GGA-PBEsol gives Ti4WRu3 [P4/mmm] a lowest optical phonon at the zone centre (negative if imaginary) of 77.61 cm⁻¹, a resistivity from phonons at 300 K (in the basal plane) of 9.681 μΩ cm, a resistivity from phonons at 300 K (along c) of 14.82 μΩ cm, an electron-phonon coupling constant λ of 0.321 and an electrons' mean free path at 300 K of 11.70 nm. r²SCAN predicts that Mn2Fe3 [C2/m] has a volume of 11.2 Å³/atom. HSE12 predicts that Ag3In2 [P-3m1] has a density of states within about 0.2 eV of the Fermi level of 0.222 states/eV per atom. GGA-PBEsol predicts that Pb6CdSe7 [I4/mmm] has a volume of 27.6 Å³/atom.